First-principles data

Within PBEsol, the (100) facet of SnGeO4 (Cmmm) (12.9 Å thick) is found to have a calculated band gap of 0.80 eV.
Within PBE+D3(BJ), a 2D form of tetradymite-type Sb2SeTe2 (R-3m) (3 ML) is found to have an electron affinity (EA) of 4.39 eV.
AlIn5Ga2Te3Se5 (Pm) was studied in LDA, where its calculated band gap equals 0.24 eV.
InAlNSb (R3m) was studied in LDA, where its cell length a equals 3.841 angstrom and its lattice parameter c equals 19.58 angstrom.